First-principles data

organosilica glass (SiCOH) with Si:CH3 = 3:2 (model composition Si27C18O45H54), one HF molecule, at rest in the lowest-energy site of one cell, centered 1.47 Å from the nearest atom of the pristine glass, shortest contact H–O 1.62 Å; r2SCAN+rVV10 (remark: the glass is a bond-switching model); harmonic wavenumber of the guest with the glass held still (highest mode): 3350 cm-1; harmonic wavenumber of the guest with the glass held still (2nd highest mode): 860 cm-1; harmonic wavenumber of the guest with the glass held still (3rd highest mode): 720 cm-1; harmonic wavenumber of the guest with the glass held still (4th highest mode): 210 cm-1; harmonic wavenumber of the guest with the glass held still (5th highest mode): 110 cm-1; harmonic wavenumber of the guest with the glass held still (6th highest mode): 60 cm-1
(CH3)2NNH2 on the (0001) surface of ruthenium; rev-vdW-DF2; shortest bond from adsorbate N to surface Ru: 2.18 Å; C-N bond length within the adsorbate: 1.48 Å; N-N bond length within the adsorbate: 1.49 Å
alpha-AlF3 in R-3c, Cu on Al's site, with the pure elements as reservoirs; r2SCAN with HSE06 band edges (remark: not checked against measurements); formation energy with Fermi level in mid gap: 8.54 eV; most stable charge with Fermi level in mid gap: -1 e
triclinic hafnium zirconate in P-1, substitutional boron impurity at the zirconium site (B_Zr), ordered structure, atoms exchanged with the bulk elements; HSE06 (remark: a hybrid suits this metal reservoir poorly; not checked against measurements); formation energy with Fermi level in mid gap: 5.40 eV; most stable charge with Fermi level in mid gap: -1 e; formation energy with Fermi level at valence band top (charge +3): 4.09 eV; formation energy with Fermi level at valence band top (charge -1): 8.12 eV
amorphous HfO2, initial OH coverage 6.7 nm⁻², adsorbed HF amount 1.7 nm⁻², reaction HF(g) → HF(surface, split or whole), cell area 1.20 nm²; RPBE//r2SCAN+rVV10 (remark: not checked against measurements; a rebuilt layer, which a real surface needn't reach; one patch of a glass that a learned potential made); mean reaction energy (from zero up to this coverage): -1.23 eV; mean reaction energy (from 0.8 per nm² up to this coverage): -1.30 eV
Cu_2 on bare Si(100)-p(2×2) with tilted (buckled) dimers, most stable configuration found, no reaction with the surface; HSE06+D3(BJ)//r2SCAN+rVV10 (remark: the same calculation in r2SCAN+rVV10 missed its lab check; may include a change of the surface itself; the program warned about an electronic state); binding energy per atom against isolated adatoms (positive if bound): 0.18 eV; energy to detach one atom as an isolated adatom: 0.36 eV; binding energy per atom against free atoms (positive if bound): 3.04 eV
gaseous Co(SiCl3), name: (trichlorosilyl)cobalt; ωB97M-V//ωB97X-D3(BJ); ground-state spin multiplicity: 3
gaseous tetrakis(trifluorophosphine)nickel (Ni(PF3)4), F atom (bonded to P; one of 12 alike), in the isolated-molecule limit; HSE06 ΔSCF on r2SCAN+rVV10 geometries (remark: its lab check passed, but lacked some of these elements); core-level F 1s binding energy (from the vacuum level, calibrated to one measured line): 693.91 eV; core-level F 1s binding-energy shift (relative to F bonded to H in gaseous HF): -0.40 eV
gas-phase reaction GeH4 + HF → GeH3F + H2; PBE0-D3(BJ) (remark: not checked against measurements; a structure keeps a stray imaginary mode; the barrier from the reactants' complex may be much higher); activation enthalpy at 298 K (one step, from separated reactants): 154.4 kJ/mol; activation entropy at 298 K and 1 bar (one step, from separated reactants): -109 J/(mol K)
amorphous In-Ga-Zn oxide (In:Ga:Zn = 3:1:1), Zn atom (bonded to 5 O at 1.91 to 2.25 Å), defect-free, quenched sample 4; r2SCAN with semicore states (remark: such values missed their lab check; a learned potential made the glass; the sign means little, as η is near 1); quadrupole coupling C_Q of ⁶⁷Zn: 17.6 MHz
gaseous Mo(CO)4(CNMe)⁻, doublet, anion of: tetracarbonyl(methyl isocyanide)molybdenum; ωB97X-D3(BJ); zero-point energy: 2.163 eV
P at the fcc Ir Σ9 (221)[1-10] symmetric tilt GB, one segregated atom for every 0.89 nm² of boundary; RPBE (remark: only its sign in r2SCAN was checked against measurements); Rice-Wang change in the work of separation per solute atom (negative if embrittling) (solute at its most stable site on either fracture surface): -1.47 eV
amorphous 10:1:1 indium-gallium-zinc oxide, O atom (bonded to 4 In; 3.33 Å from the defect) at interstitial H (charge +1; as a hydroxyl; nearest metals In at 2.6 Å, In at 2.7 Å, In at 2.8 Å, Ga at 3.0 Å and In at 3.2 Å); r2SCAN (remark: not checked against measurements; a learned potential made the glass; without the cell's charged background, about 0.2 eV higher per unit of positive charge; with the core hole its sign may differ); initial-state O 1s binding-energy shift (relative to its element's mean in the defect-free film): 0.13 eV; initial-state O 1s binding-energy shift (relative to the same atom without the defect): 0.21 eV
gaseous SiMe3(acac), name: (acetylacetonato)trimethylsilane; r2SCAN-D4//ωB97X-D3(BJ) (remark: not checked against measurements); vertical ionization energy: 8.36 eV; adiabatic ionization energy (the cation is in loosely held pieces): 6.96 eV; adiabatic electron affinity: 0.45 eV; anion vertical detachment energy: 0.97 eV
non-crystalline In-Ga oxide of metal composition In:Ga = 3:1, In atom (bonded to 5 O and 1 H; to 6 O without the defect; 2.05 Å from the defect) at interstitial H (charge -1; as H on metal; nearest metals In at 1.8 Å, In at 2.0 Å, Ga at 3.3 Å, Ga at 3.4 Å and Ga at 3.5 Å); r2SCAN (remark: not checked against measurements; a learned potential made the glass; usually not the lowest form at this charge; includes a lasting rearrangement of the glass; without the cell's charged background, about 0.2 eV higher per unit of positive charge; with the core hole its sign may differ); initial-state In 1s binding-energy shift (relative to its element's mean in the defect-free film): -0.18 eV; initial-state In 1s binding-energy shift (relative to the same atom without the defect): 0.37 eV
melt-quenched amorphous InGaZnO4 (quench rate 270 K/ps), O atom (bonded to 1 In and 2 Ga; 2.62 Å from the defect) at interstitial H (charge +1; as a hydroxyl; nearest metals Zn at 2.5 Å, In at 2.8 Å, In at 2.8 Å, Ga at 3.0 Å and In at 3.1 Å); r2SCAN (remark: such values missed their lab check; a learned potential made the glass); quadrupole coupling C_Q of ¹⁷O: 5.24 MHz; field-gradient asymmetry η: 0.47
tetragonal LuCu2Si2 in I4/mmm, r²SCAN geometry; r2SCAN + Boltzmann transport with a constant mean free path (remark: this method missed its lab check); apparent carrier density from the size of the mean Hall coefficient at 295 K: 2.75 ×10²² cm⁻³; Hall mobility at 295 K per nm of mean free path: 1.25 cm²/(V s)
cubic titanium(III) nitride (100) in Fm-3m, outermost N atom of a relaxed 1×1 slab, Ti–N-terminated on both sides, thickness 16.9 Å, interlayer spacing 2.12 Å at the cleavage plane; r2SCAN; outward displacement from the bulk site: 0.04 Å; lateral displacement from the bulk site: 0.00 Å; Bader charge: -1.77 e; shortest N-Ti distance: 2.122 Å
hydroxyl-terminated wurtzite ZnO(0001) with bridging OH at a surface density of 5.6 nm⁻², surface Zn atom (bonded to 4 O; 1.3 Å below the adsorbate-free surface's top heavy atom; one of 2 alike) beside the adsorbed product of the step O-H* + AlCl3 → O-AlCl2* + HCl, at a coverage of 0.92/nm²; HSE06 ΔSCF on r2SCAN+rVV10 geometries (remark: its lab check passed, but had no case like this; the slab has an unscreened polarization field; the slab's own field lowers the top's lines by roughly 0.2 eV against the substrate's; its calibration, in a metal, may not carry over; the product may have lower forms); core-level Zn 2p3/2 binding energy (from the vacuum level of the adsorbate-free surface, calibrated to one measured line): 1024.55 eV
Ta at the [1-10] Σ11 (113) symmetric tilt grain boundary in bcc Mo, one segregated atom for every 0.99 nm² of boundary; r2SCAN (remark: only its sign was checked against measurements); Rice-Wang change in the work of separation per solute atom (negative if embrittling) (solute left where the cleavage finds it): 0.61 eV; change in the work of separation per area (solute left where the cleavage finds it): 0.10 J/m²
4H-carborundum, substitutional chromium impurity at the silicon site (Cr_Si), 4H polytype, charge -2, spin 2, on the quasi-cubic site of Si, about C3v symmetry, nucleus: Si with 4 C at 1.83 to 1.92 Å, 3.09 Å from the atom with the most spin, mean of 3 alike; HSE06 (remark: the isotropic part lacks core polarization); isotropic ²⁹Si hyperfine coupling a: -9.48 MHz; axial ²⁹Si hyperfine coupling b (A∥ = a + 2b): -0.43 MHz
CH3C overlayer on the Si-terminated (011) face of PtSi (b < a < c axis setting), A = 1.58 nm²; rev-vdW-DF2 (remark: not checked against measurements; the surface itself rearranges; at best metastable in rev-vdW-DF2; lies above a mixture of thinner and denser layers in rev-vdW-DF2; may be far too high, as forms that rebuild the surface were set aside); mean formation energy per adsorbate (6.3 per nm², against CH4(g) and H2(g)): 2.50 eV
amorphous Si3N4 with surface densities of 4.3 NH2 and 4.3 NH per nm², bis(ethylcyclopentadienyl)ruthenium adsorbed on a full inhibitor layer of butanal (bound by butanal → C4H8O*; 0.9 per nm²), supercell area of 1.16 nm²; r2SCAN+rVV10 (remark: one patch of a glass that a learned potential made; the slab has a lower form); shortest distance from the molecule's Ru to the surface's H: 2.97 Å; height of the precursor's Ru above the undisturbed layer's top heavy atom: -1.7 Å; net Bader charge of the adsorbed molecule: 0.01 e
perovskite-phase BaTiO3, P4mm phase, (001) film, biaxial strain of -3%, a ≤ b in pseudocubic notation; LDA (remark: the same calculation in PBEsol on the r2SCAN+rVV10 structure missed its lab check); optical permittivity along a: 6.35; optical permittivity along b: 6.35; optical permittivity along c: 5.42